DFT results

Ge2SnSi5 (Cm) by HSE06 => energy relative to the composition-weighted average of GeSi3 and GeSn3 in their Cmme forms 53.49 meV per atom